Computed values

## CuMgPCl [P4/mmm, #123]
PET-OMat-S (machine-learned potential) results
mean atomic volume: 17.7 Å³/atom

## Ga5SbN4As2 [P3m1, #156]
PET-MAD-S 1.6 (machine-learned potential) results
mean atomic volume: 15.4 Å³/atom